Computed values

Within RPBE ΔSCF on r2SCAN+rVV10 geometries, a Si atom (in SiH; bonded to H, and to 4 Ta of the surface) of reacted SiH4 (split into SiH (on Ta) and 3 × H (on Ta)) on adsorbate-free Ta (110) facet (θ = 0.81 nm⁻²) (remark: not checked against measurements; other products may be lower) is found to have a work-function-corrected Si 2p3/2 binding energy shift vs. Si with 4 bonded H neighbours in SiH$_{4}$ vapour (Φ of the adsorbate-free surface added) of -4.08 eV.
The substitutional-interstitial Ru-C pair (Ru on the Mo site) in cubic molybdenum (Im$\bar{3}$m) (supercell size: 108 sites) was studied in PBEsol on rescaled r2SCAN geometries (remark: not checked against measurements), where its binding energy of the lowest-energy configuration found (positive = attractive) equals 0.477 eV.
Within HSE06+D3(BJ)//r2SCAN+rVV10, Re6 cluster adsorbed on clean GaAs(110) (most stable cluster geometry obtained, surface reaction not included) (remark: the same calculation in r2SCAN+rVV10 missed its lab check; may include a change of the surface itself; a larger cell may hold a lower, longer shape; rests on an intact structure that is metastable against reacting with the surface) is found to have an energy gain per atom on clustering of isolated adatoms (positive if clustering is favourable) of 1.64 eV, a mean adsorption energy per atom relative to free atoms (positive = exothermic) of 5.09 eV and a fragmentation energy into adsorbed clusters of 4 and 2 atoms of 3.00 eV.
$\mathrm{C_{N}}$-$\mathrm{B_{Al}}$ in aluminum nitride (defect charge -1, Cs point symmetry) was studied in r²SCAN, where its length of the defect's B-C bond equals 1.629 angstrom and its total spin moment m$_{spin}$ equals 0 μ_B.
Within r2SCAN on r2SCAN+rVV10 geometries, a C atom (in a molecule with no bond to the surface; bonded to O and Ru; one of 3 alike) of intact adsorbed tricarbonyl(1,3-cyclohexadiene)ruthenium on amorphous Al$_{2}$O$_{3}$ with 7.2 OH groups/nm² (θ = 0.90 nm⁻²) (remark: one small patch, and a learned potential made the glass; the surface is metastable, as it has a lower form) is found to have a Bader atomic charge q(C) in the electronic ground state of 1.00 e, a Bader charge on core-ionised C, counting the hole's positive charge of 0.44 e, an increase in the adsorbate's Bader electron population with the core hole (an overestimate of the charge transfer) of 0.07 and a difference between the highest and lowest initial-state C 1s shifts of like atoms of 0.29 eV.
solid C6H18AsCl2NSi2 (SMILES C[Si](C)(C)N([As](Cl)Cl)[Si](C)(C)C) (molecular solid, P$\bar{1}$, 2 f.u. per primitive cell) was studied in rev-vdW-DF2 (remark: this method missed its lab check on differences between like compounds; melting and decomposition are ignored; this functional's sublimation energies depend on the pseudopotentials), where its log10 VP (Pa, 25 °C) equals -0.8, its log10 VP (Pa, 50 °C) equals 0.5, its log10 VP (Pa, 100 °C) equals 2.5, its log10 VP (Pa, 150 °C) equals 4.1 and its temperature for a sublimation pressure of 1 Torr equals 362 K.
Within RPBE, Ta at the coincidence interface of Mo(110) with Ti(0001) (one solute atom per 1.05 nm², matched at 15:14 surface cells, rotated by 0.4°, Ti strained by 1.4% and -0.6%) (remark: the same calculation in r2SCAN missed its lab check; an idealized interface, with no sites tried inside the Ti; the partner has distorted; the host has moments that may be an artifact) is found to have an effect of solute on work of separation, per solute atom, Rice-Wang (positive = cohesion-enhancing, negative = embrittling), Mo-side fracture surface carrying the solute of -0.09 eV.
$\mathrm{In_{Hf}}$-$\mathrm{F_{O}}$ in m-hafnium oxide (O site with Hf coordination number 3 and average bond distance 2.08 Å, supercell moment 1 μB for charge -1, 0 μB for charge -2) was studied in HISS (remark: one charge is never the lowest (negative U); it has rearranged away from the named sites; one vibration describes it poorly; the host also self-traps holes; from an extrapolated curve; such barriers missed their lab check, and real ones can be far lower), where its Marcus barrier height for hole trapping at the defect with charge -2 equals 1.19 eV.
$\mathrm{C_{O}}$ in HZO (Pc) (on the O site with 2 Hf + 2 Zr neighbours at a mean 2.19 Å, and after electron capture on the O site with 2 Hf + 2 Zr neighbours at a mean 2.19 Å, net spin 0 μB at charge +4 and 1 μB at charge +3, metastable at charge +3) was studied in DD-r2SCAN (remark: it has rearranged away from the named sites; the host also self-traps holes; from an extrapolated curve; such barriers missed their lab check, and real ones can be far lower), where its Marcus barrier height for hole trapping at the defect with charge +3 equals 2.16 eV.
$\mathrm{S_{O}}$-$\mathrm{S_{O}}$ in monoclinic gallium oxide (charge +1, spin 1/2, on the O site with 3 Ga at a mean 1.91 Å and the O site with 3 Ga at a mean 1.91 Å, about Ci symmetry, nucleus: O with 3 Ga at 1.84 to 1.93 Å, 3.15 Å from the atom with the most spin, mean of 2 alike) was studied in HSE06 (remark: this charge is never the stable one), where its ¹⁷O A$_{iso}$ equals -22.6 MHz, its ¹⁷O anisotropic HFCC A$_{aniso}$ (A∥ = A$_{iso}$ + 2A_aniso) equals -4.32 MHz, its e²qQ/h for ¹⁷O equals 6.86 MHz, its EFG asymmetry parameter η equals 0.11, its integrated spin magnetization in the atom's Voronoi volume equals 0.029 electrons and its net s-electron spin within the atom's projector augmented-wave sphere equals 0.003 electrons.
Within HSE06, substitutional Fe on an Ga site near the amorphous Al$_{2}$O$_{3}$/amorphous InGaZnO$_{4}$ interface (5-coordinated site (all O) in amorphous InGaZnO$_{4}$, 0.4 Å away from interface 2) (remark: one site in one model) is found to have a net spin polarization N↑ − N↓ in charge state 0 of 5 μ_B, a shortest bond length of the Fe atom, to O, charge state 0 of 1.869 angstrom, a partial charge of the iron atom from intrinsic atomic orbitals, charge state 0 of 1.81 e and a peak single-atom spin from Hirshfeld population analysis, on Fe, in the 0 charge state of 4.19 μ_B.
A Ga atom (bonded to 4 O; 2.59 Å from the defect) at interstitial H (charge -1; as a hydroxyl; nearest metals In at 2.5 Å, In at 2.5 Å, Ga at 2.5 Å, Ga at 2.6 Å and In at 2.6 Å) in amorphous indium gallium oxide with an atomic In:Ga ratio of 1:2 was studied in r²SCAN (remark: such values missed their lab check; a learned potential made the glass; metals trap two of the electrons, and in HSE06 such forms are almost never as stable as charge +1; the sign means little, as η is near 1), where its ⁷¹Ga NMR quadrupolar coupling parameter C_Q equals -26.3 MHz and its EFG asymmetry parameter η equals 0.99.